Simulation summary

## Zn_3 on clean α-Al2O3(0001), most stable configuration found, no reaction with the surface
rev-vdW-DF2 results
remark: the same calculation in r2SCAN+rVV10 missed its lab check; the flat form isn't level
binding energy per atom relative to isolated adatoms (positive = bound): 0.11 eV
energy per atom relative to the bulk metal: 0.69 eV
average energy per atom needed to remove all atoms of the cluster from the surface to vacuum as free atoms: 0.42 eV

## reaction Ru(hfac)2* + O* → Ru(hfac)* + CF3C(O)2CHC(CF3)O* on Ru(0001), hfac: hexafluoroacetylacetonate
optB88-vdW//rev-vdW-DF2 results
remark: the same calculation in rev-vdW-DF2 missed its lab check; close to its periodic image, so may depend on the cell's size; only an estimate, as no saddle converged
barrier height from the separately adsorbed reactants: 3.12 eV

## Si0.5Ge0.5(100)-(2×1) surface, each dimer atom capped by one H, etch step (*Ge)2SiF2 + HF(g) + H2O(g) → (*Ge)SiF3 + *GeH + H2O(g) (HF breaking the Si-Ge back bond, with H2O as the proton's relay; once the site has reacted with 1 HF), site with one Si atom initially bonded to two F (1.60, 1.60 Å) and two Ge (2.37, 2.37 Å), 1.22 nm² surface cell
ωB97M-V//r²SCAN+rVV10 results
remark: r2SCAN+rVV10 missed its lab check on barriers; a higher saddle may lie on the way; one random arrangement of the alloy; the saddle covers only a later part of the step; the saddle covers only part of the step
reverse activation barrier relative to the adsorbed products: 1.74 eV

## SiH2SiH2* on Si-terminated TaSi2(10-12)
r²SCAN+rVV10//rev-vdW-DF2 results
remark: the same calculation in rev-vdW-DF2 missed its lab check; an adsorbate has partly split
energy of formation from SiH4(g) and H2(g): -1.60 eV

## Ir(PF3)⁺ formation from gas-phase IrH(PF3) (e⁻ + IrH(PF3) → Ir(PF3)⁺ + H + 2e⁻)
r²SCAN-D4//ωB97X-D3(BJ) results
remark: not checked against measurements; includes a large, rough spin-orbit shift
thermochemical threshold at 0 K: 11.12 eV

## the gas-phase dissociative ionization e⁻ + InMe2(Me-amd) → InMe(Me-amd) + CH3⁺ + 2 e⁻, Me-amd: N,N'-dimethylacetamidinato
PBE0-D3(BJ)//ωB97X-D3(BJ) results
remark: not checked against measurements
thermochemical threshold at 0 K: 12.68 eV

## F* on Mo(110) with 16.9 pre-adsorbed Si* per nm², surface cell area 1.12 nm²
RPBE//rev-vdW-DF2 results
remark: the same calculation in rev-vdW-DF2 missed its lab check on clean surfaces
surface binding energy of the adsorbate, Eb (negative if bound): -4.81 eV
adsorption energy difference from the bare surface (positive if weaker): -0.20 eV

## phosphosilicate glass (PSG) with P:Si = 1:8 (Si32P4O74 model), one H2O molecule
transition-state theory on r²SCAN+rVV10 results
remark: not checked against measurements; the glass is a bond-switching model; may hold only below about 10^4 Pa; uncertain by an order of magnitude or more; a real film may be far more permeable; in some cells a lower path may be missing, or one of the path's saddles is unconfirmed, so the barrier may be too low
base-10 logarithm of the dilute-gas permeability P in mol/(m s Pa) at 25 °C, median across 5 cells: -19.3

## [Ag(NH3)(OH)] (solvent: water), linearly coordinated, singlet spin state
ωB97M-V/SMD//B3LYP-D4 with no outer waters results
intrinsic atomic orbital partial charge on silver: 0.64 e
intrinsic atomic orbital charge on the ammonia ligand: 0.17 e
intrinsic atomic orbital (IAO) charge of the hydroxo ligand: -0.81 e
highest IAO charge on any H atom: 0.366 e

## YPdAl (No. 62), DFT-r2SCAN optimised structure, b0 < a0 < c0
r²SCAN + Boltzmann transport with a constant mean free path results
remark: this method missed its lab check; the bands' parts of the mean Hall coefficient nearly cancel, so unequal scattering could change even its sign
effective carrier density derived from the magnitude of the averaged Hall coefficient at 295 K: 4.02 ×10²² cm⁻³
μH(295 K) per nm of mean free path: 0.797 cm²/Vs

## amorphous mixed oxide of indium, gallium and zinc in the atomic proportions 4:2:3, Ga atom (with a share of the trapped electrons; neighbours O at 1.87, 1.94, 1.97 and 2.32 Å; nearest metal In at 2.78 Å; 1.45 Å from the defect) at an O vacancy (charge 0; the missing O was bonded to 2 In and 1 Ga; nearest metals Ga at 1.4 Å, In at 1.8 Å, In at 2.3 Å, Zn at 2.7 Å and Zn at 3.4 Å)
r²SCAN ΔSCF results
remark: not checked against measurements; a learned potential made the glass
Ga 2p XPS binding energy shift vs. the mean over Ga atoms in the defect-free film: -0.41 eV

## clean (110) facet of W, MoO2Cl2 adsorbed on a full inhibitor layer of butanal (bound by butanal → C4H7O* + ½ H2; 4.0 per nm²), in-plane cell area 1.48 nm², pressure of the gas 10 Pa
transition-state theory on rev-vdW-DF2//r²SCAN+rVV10 results
remark: not checked against measurements; with estimated vibrations
log10(equilibrium coverage) of the molecularly adsorbed species at 400 °C, as a fraction of sites and with reactions neglected: -6.6

## the transition state of the gas-phase reaction HfCpCl3 + Si(NH2)(OSiH3)3 → Hf(NH2)CpCl2 + SiCl(OSiH3)3, singlet path; second reactant: a molecular model of an amino group on oxide; surface modeled: silicon oxynitride
ωB97X-D3(BJ) results
remark: another of the model's groups binds in the highest saddle, which may lie too low
r(Hf–Cl) for the bond being broken: 2.75 Å
Mayer bond order for the Hf-Cl bond being cleaved: 0.45
r(Si–N) for the bond being broken: 1.89 Å
Mayer bond order for the Si-N bond being cleaved: 0.93
length of the forming Hf–N bond: 2.27 Å
Mayer bond order between the bond-forming Hf and N atoms: 0.60

## the reaction WI2* → WI* + I* on Si-terminated tetragonal WSi2(112)
rev-vdW-DF2 results
remark: this method missed its lab check
forward activation barrier from the adsorbed reactant: 0.25 eV

## SiO2 (amorphous), one H2O molecule, at the top of the barrier in one periodic cell's bottleneck, closest contact 1.79 Å between H of the gas and O of the glass, opening centred 2.11 Å from the nearest atom of the undisturbed structure
r²SCAN+rVV10 results
remark: a learned potential made the glass
7th highest harmonic frequency of the guest (host atoms fixed): 320 cm-1
8th highest harmonic frequency of the guest (host atoms fixed): 160 cm-1

## clean Ge(001)-2×1 at an in-plane strain of −3.0%, reaction PH3(g) → PH2* + H* (dissociative adsorption) at the two atoms of one dimer (bare Ge and bare Ge), 2.41 nm² surface cell
HSE06-D3(BJ)//r²SCAN+rVV10 results
remark: not checked against measurements
energy of adsorption before reaction, with negative values for bound states: -1.17 eV
reaction energy relative to the separated reactants: -1.60 eV

## amorphous In-Ga oxide (In:Ga = 1:5), O atom (bonded to 4 Ga at 1.86 to 2.17 Å), defect-free, quenched sample 1
LAK on r²SCAN geometries results
remark: such values missed their lab check; a learned potential made the glass
C_Q (e²qQ/h) of ¹⁷O: -2.81 MHz

## gas-phase ion-pair formation e⁻ + SnCl2(OMe2) → SnCl(OMe2)⁺ + Cl⁻ + e⁻
B2GP-PLYP-D3(BJ)//ωB97X-D3(BJ) results
remark: not checked against measurements
thermochemical threshold at 0 K: 6.57 eV

## AlH(CH3) on RuAl(100) with Al termination and an O precoverage of 16.7 per nm², surface cell area 1.07 nm²
optB88-vdW//rev-vdW-DF2 results
remark: the same calculation in rev-vdW-DF2 missed its lab check on clean surfaces; the surface itself rearranges; the layer rearranges into a lower form than its reference; an adsorbed state may be short-lived; it binds differently on the clean surface
adsorption energy difference from the bare surface (positive if weaker): -2.88 eV

## diamond cubic silicon, germanium-vacancy complex (Ge_Si–Va_Si), net magnetization 0 μB (q = 0), 1 μB (q = -1), metastable geometry for q = -1
HISS results
remark: the spin is unsure; this method missed its lab check
(−/0) defect level above the top of the valence band: 0.88 eV
(−/0) defect level below the bottom of the conduction band: 0.54 eV

## hydrogenated amorphous carbon (a-C:H) with 36% H (modelled as C96H54), one Ne atom, at one cell's bottleneck, in a ring of 26 C atoms, centred 1.43 Å from the nearest atom of the undisturbed glass, closest contact Ne to H 1.92 Å
transition-state theory on r²SCAN+rVV10 results
remark: not checked against measurements; the glass is a bond-switching model; uncertain by an order of magnitude or more; a real film may be far more permeable
log10 permeability coefficient (mol m⁻¹ s⁻¹ Pa⁻¹) for that cell at 25 °C, dilute gas: -30.5
log10 permeability coefficient (mol m⁻¹ s⁻¹ Pa⁻¹) for that cell at 200 °C, dilute gas: -24.4
log10 permeability coefficient (mol m⁻¹ s⁻¹ Pa⁻¹) for that cell at 400 °C, dilute gas: -21.3

## unsupported (100) thin film of β-phase (C2/m) Ga2O3 with a thickness of 6 cation layers, 2×1 slab supercell, top and bottom each binding 4 HF per 35 Å² cell, (hkl) in the 12.2 × 3.0 × 5.8 Å setting
r²SCAN+rVV10 results
remark: not checked against measurements
cation interlayer distance d_1,2, counted from the surface and averaged over the two sides of the slab: 2.968 Å
cation interlayer distance d_2,3, counted from the surface and averaged over the two sides of the slab: 2.977 Å
cation interlayer distance d_3,4, counted from the surface and averaged over the two sides of the slab: 2.969 Å

## CH2NC(CH3)NC* + O* → CHNC(CH3)NC* + OH* on Rh(111)
RPBE//rev-vdW-DF2 results
remark: not checked against measurements
ΔE_rxn (species adsorbed separately): 0.11 eV

## two-atom system of uncharged Ge and Cd in free space, lowest-lying state found, classical elastic scattering, repulsive part of the interaction, vs. relative kinetic energy
scalar-relativistic PBE0 results
remark: not checked against measurements
momentum-transport cross section for collisions at 100 eV: 4.49 Å²
momentum-transport cross section for collisions at 300 eV: 2.91 Å²
momentum-transport cross section for collisions at 1000 eV: 1.59 Å²
momentum-transport cross section for collisions at 3000 eV: 0.835 Å²

## rock-salt TiC (Fm-3m)
r²SCAN results
remark: not checked against measurements
electron-phonon coupling strength λ: 0.207
transport e-ph coupling strength λtr: 0.223
ω_log: 49.5 meV

## reaction Ru(dmbd)* → Ru* + dmbd* on Ru/Si-terminated CsCl-type RuSi(110), dmbd: 2,3-dimethylbutadiene
rev-vdW-DF2 results
remark: this method missed its lab check; the barrier may be too low, as DFT didn't follow the whole path; DFT didn't follow the whole path; the saddle is mainly another motion than the bond's breaking
forward activation barrier from the adsorbed reactant: 1.98 eV

## vacancy-compensated Gd-doped Pca2₁ ZrO2, Gd on 6.25% of cation sites and vacancies on 1.56% of O sites, lattice-matched to the polar phase's (001) plane under 0% biaxial strain, own minimum-energy orientation, cation disorder from a single Zr30Gd2O63 SQS
r²SCAN results
remark: not checked against measurements
smallest pseudocubic lattice constant: 5.099 Å
second-longest pseudocubic lattice parameter: 5.139 Å
longest pseudocubic lattice parameter: 5.292 Å

## gaseous TiH4, name: titanium tetrahydride
ωB97M-V//ωB97X-D3(BJ) results
remark: spin-contaminated
E(cation, rearranged minimum) − E(cation, neutral geometry): -4.17 eV

## amorphous mixed oxide of indium, gallium and zinc in the atomic proportions 1:1:4, O atom (neighbours Ga at 1.87 Å (which has 3 O), Zn at 1.98 Å (4 O), In at 2.28 Å (5 O), In at 2.57 Å (6 O); 2.77 Å from the defect) at an O vacancy holding two H (charge 0; as two H on metals; the missing O was bonded to 2 Ga and 1 Zn; nearest metals Zn at 1.9 Å, Ga at 1.9 Å, Ga at 2.1 Å, Ga at 3.0 Å and Ga at 3.1 Å)
HSE06 ΔSCF on r²SCAN geometries results
remark: not checked against measurements; a learned potential made the glass; includes a lasting rearrangement of the glass
O 1s XPS binding energy shift vs. the mean over O atoms in the defect-free film: -0.14 eV

## amorphous Si3N4, surface groups: 4.3 NH2/nm² + 4.3 NH/nm², TiCl4 adsorbed on a full inhibitor layer of acetylacetone (enol) (bound by Hacac + NH2* → C5H7O2* + NH3; 3.4 per nm²), in-plane cell area 1.16 nm², pressure of the gas 10 Pa
transition-state theory on r²SCAN+rVV10 results
remark: not checked against measurements; one patch of a glass that a learned potential made; the slab has a lower form; with estimated vibrations
log10(equilibrium coverage) of the molecularly adsorbed species at 250 °C, as a fraction of sites and with reactions neglected: -3.5

## reaction Al(C2H5)3* → Al(C2H5)2* + C2H5* on Al/Ni-terminated NiAl(110) precovered with 3.0 (Cp) per nm², surface cell area 1.64 nm²
harmonic transition-state theory on r²SCAN+rVV10//rev-vdW-DF2 results
remark: the same calculation in rev-vdW-DF2 missed its lab check on clean surfaces' barriers; may be too fast, as any rise to the separated fragments isn't counted
decadic logarithm of the forward rate coefficient in s⁻¹ at 200 °C: -5.1
decadic logarithm of the forward rate coefficient in s⁻¹ at 300 °C: -2.4
decadic logarithm of the forward rate coefficient in s⁻¹ at 400 °C: -0.5
log10(reaction probability per collision from the gas) at 300 °C, site blocking by the layer ignored: -11.7

## amorphous In-Zn-O with In:Zn = 5:1, Zn atom (bonded to 5 O at 2.04 to 2.46 Å), quenched structure 2, no defects
LAK on r²SCAN geometries results
remark: such values missed their lab check; a learned potential made the glass
⁶⁷Zn quadrupolar coupling constant C_Q: 19.7 MHz